{"formula": "Al3NP2", "sg": "P-4m2", "case": "Te substituting for P (site 3 of 3), 1 in 16", "xc": "r²SCAN", "remark": "doubtful", "net spin magnetisation per cell [μ_B]": 0.111, "largest on-site spin moment [μ_B]": 0.002}
{"formula": "NbFeGe", "sg": "Pnma", "case": "(010)-oriented surface, 9.5 Å thick layer", "xc": "PBEsol", "mean density of states in a window of roughly ±0.2 eV centred on E_F [states/eV per atom]": 0.843, "spin polarisation in the vicinity of the Fermi level [%]": -6.35, "largest on-site spin moment [μ_B]": 2.257}
{"formula": "Ti3Sn", "sg": "Cmcm", "case": "(010) surface, 5.2 Å film", "xc": "HSE06", "mean density of states in a window of roughly ±0.2 eV centred on E_F [states/eV per atom]": 1.140}
{"formula": "LaFeIrSi₂", "sg": "I4̄m2", "case": "(100)-oriented surface, 12.2 Å thick layer", "xc": "HSE06", "remark": "doubtful", "vacuum work function [eV]": 3.76}
{"formula": "TiCo", "sg": "Pnma", "xc": "optB88-vdW", "calculated band gap E_g [eV]": 0.00, "measured": "TiCo (Pm-3m): band gap = 0 eV (a metal, no gap)"}
{"formula": "Tl2VF6", "sg": "Fm-3m", "case": "neutral V vacancy, 36-atom cell", "xc": "HSEsol", "net spin magnetisation per cell [μ_B]": 1, "largest on-site spin moment [μ_B]": 0.052}
{"formula": "Sr₃AlO₄H", "sg": "I4/mcm", "xc": "optB88-vdW", "calculated max. energy gap near E_F [eV]": 4.673, "calculated occupied-unoccupied gap [eV]": 4.673}
{"formula": "K₂TlInO₄", "sg": "P2/m", "case": "tin dopant on an indium site (Sn_In), 1/4 substitution", "xc": "r2SCAN+rVV10", "substitution energy [eV]": 0.33}
{"formula": "Y₃Ru₂Zn", "sg": "P4/mmm", "case": "(110)-oriented surface, 7.2 Å thick layer", "xc": "r2SCAN+SOC", "remark": "doubtful: it includes the strain energy of another functional's geometry", "surface energy [J/m²]": 1.49}
{"formula": "Mo₃VTe₈", "sg": "P6̄m2", "case": "neutral tellurium vacancy defect (Va_Te) (site 3 of 4), simulation box of 36 atoms", "xc": "B3LYP", "calculated max. energy gap near E_F [eV]": 0.798, "calculated occupied-unoccupied gap [eV]": 0.798, "net spin magnetisation per cell [μ_B]": 5, "largest on-site spin moment [μ_B]": 1.378}
{"formula": "TiCoSn", "sg": "Pnma", "case": "(100)-oriented surface, 12.4 Å thick layer", "xc": "HSE06", "calculated band gap E_g [eV]": 0.00}
{"formula": "Sn₆TeSe₃S₄", "sg": "P1", "xc": "HSE06", "calculated band gap E_g [eV]": 0.00}
{"formula": "Sr₂Zn₃Ga₄Si", "sg": "P4̄m2", "case": "neutral gallium vacancy defect (Vac_Ga) (site 3 of 3), 30-atom simulation cell, with respect to the elemental phases", "xc": "PBEsol", "defect formation enthalpy ΔH_f [eV]": 1.15}
{"formula": "TaS₂", "sg": "R3̄m", "case": "aluminum dopant on a tantalum site (Al_Ta), 1/8 substitution", "xc": "LDA", "remark": "doubtful: it includes the strain energy of another functional's geometry", "substitution energy [eV]": 0.90}
{"formula": "Sr₂NiCuSb₂", "sg": "P6̄m2", "case": "iron dopant on a nickel site (Fe_Ni), 1/4 substitution", "xc": "r²SCAN", "remark": "doubtful", "mean density of states in a window of roughly ±0.4 eV centred on E_F [states/eV per atom]": 0.379}
{"formula": "CdMg4ZnO6", "sg": "Cm", "xc": "MACE-MPA-0+D3(BJ) (machine-learned potential)", "ΔE_f [eV/atom]": -2.34}